DFT results

| Formula | Case | Method | Remark | Activation barrier from the separately adsorbed reactants [eV] |
|---|---|---|---|---|
| elementary step MoBr$_4$* + Si* → MoBr$_3$* + SiBr* on Mo(110) | - | r²SCAN+rVV10//rev-vdW-DF2 | the same calculation in rev-vdW-DF2 missed its lab check; the barrier may be far too high, as the path may not begin at the reactant's lowest pose; only an estimate, as no saddle converged; a reactant or product has no intact minimum | 1.76 |
| reaction cymene* + O* → cyclo[C(C(CH3)2)CHCHC(CH3)CHCH]* + OH* on Ru(10-11) | cymene: p-cymene | RPBE//rev-vdW-DF2 | the barrier may be too low, as DFT didn't follow the whole path | 1.22 |
| the reaction Rh(acac)(cod)* + H* → Rh(cod)* + Hacac* on Rh(111) precovered with 10.2 H per nm² | 1.57 nm² cell, Hacac: acetylacetone (enol), acac: acetylacetonate, cod: 1,5-cyclooctadiene | optB88-vdW//rev-vdW-DF2 | the same calculation in rev-vdW-DF2 missed its lab check on clean surfaces' barriers; the barrier may be too low, as DFT didn't follow the whole path; DFT didn't follow the whole path | 1.26 |
| the reaction Me-amd* + CH3OH* → HMe-amd* + CH3O* on Ir(111) | HMe-amd: N,N'-dimethylacetamidine, Me-amd: N,N'-dimethylacetamidinate | optB88-vdW//rev-vdW-DF2 | the same calculation in rev-vdW-DF2 missed its lab check; the top lies below the separated reactants or products | 0.34 |
| the reaction Ti(CH3)Cl3* + H* → Ti(CH3)Cl2* + HCl* on Al-terminated γ-TiAl(110) | - | rev-vdW-DF2 | this method missed its lab check | 2.23 |
| the reaction H2O* + Cl* → HCl* + OH* on Al/Rh-terminated RhAl(110) | - | rev-vdW-DF2 | this method missed its lab check | 1.06 |
| elementary step CH$_2$CHCH* + O* → CH$_2$CCH* + OH* on Cu(111) | - | rev-vdW-DF2 | this method missed its lab check | 1.09 |
| adsorbed Ti(CH$_3$)F$_3$ + adsorbed H → adsorbed TiF$_3$ + adsorbed CH$_4$ on Al-terminated Al$_3$Ti(110) | - | optB88-vdW//rev-vdW-DF2 | the same calculation in rev-vdW-DF2 missed its lab check | 0.91 |